Calculated properties

BiSe3Tb [Pnma] by r²SCAN+rVV10 => shear modulus 23 GPa, Young's modulus 59 GPa
marcasite-type As2Ru by DFT (r2SCAN) => shear modulus 119 GPa, Young's modulus 288 GPa
Co7Pt [Fm-3m] by DFT-PBEsol => shear modulus 115 GPa, Young's modulus 299 GPa
MgTi3Ni4 [R-3m] by DFT (r2SCAN) => shear modulus 58 GPa, Young's modulus 153 GPa
Ag3Mg4Zn [R-3m] by DFT (r2SCAN) => shear modulus 31 GPa, Young's modulus 80 GPa
Co2S3Sn3 [R-3] by DFT (r2SCAN) => shear modulus 68 GPa, Young's modulus 167 GPa
Hf3IrN [Cmcm] by DFT (r2SCAN) => shear modulus 99 GPa, Young's modulus 255 GPa
Ga2Gd4O9 [P21/c] by DFT (r2SCAN) => shear modulus 61 GPa, Young's modulus 155 GPa
pyrochlore La2O7Ti2 [Fd-3m] by DFT (r2SCAN) => shear modulus 94 GPa, Young's modulus 243 GPa
Al3LaPt [I4mm] by DFT (r2SCAN) => shear modulus 49 GPa, Young's modulus 126 GPa
Ag3LiPd2 [P4/mmm] by DFT (r2SCAN) => shear modulus 32 GPa, Young's modulus 86 GPa
As2Cu2Th [Pnma] by DFT (r2SCAN) => shear modulus 51 GPa, Young's modulus 132 GPa
pyrite-type CdSe2 by DFT (r2SCAN) => shear modulus 21 GPa, Young's modulus 57 GPa
Mg4In5Ga [P-1] by DFT (r2SCAN) => shear modulus 14 GPa, Young's modulus 39 GPa
O32VY15 [Cm] by DFT (r2SCAN) => shear modulus 52 GPa, Young's modulus 141 GPa
cubic quadruple perovskite CaMn7O12 by DFT (r2SCAN) => shear modulus 91 GPa, Young's modulus 238 GPa
F2Se3SnSr2 [Pnma] by DFT (r2SCAN) => shear modulus 26 GPa, Young's modulus 65 GPa
Fe2Ga3 [P-3m1] by DFT-PBEsol => shear modulus 61 GPa, Young's modulus 158 GPa
OSc3Sn [P4/mbm] by r²SCAN+rVV10 => shear modulus 52 GPa, Young's modulus 135 GPa
Rb2Zn3F8 [C2/m] by r²SCAN+rVV10 => shear modulus 12 GPa, Young's modulus 33 GPa
MgZn [Pmma] by DFT (r2SCAN) => shear modulus 25 GPa, Young's modulus 67 GPa
Fe4Pt [I4/m] by DFT (r2SCAN) => shear modulus 86 GPa, Young's modulus 224 GPa
Rh3Sb2Sr [C2/m] by DFT (r2SCAN) => shear modulus 53 GPa, Young's modulus 138 GPa
Ca8CdCo7La8Nb8O48 [P1] by r²SCAN+U => shear modulus 65 GPa, Young's modulus 172 GPa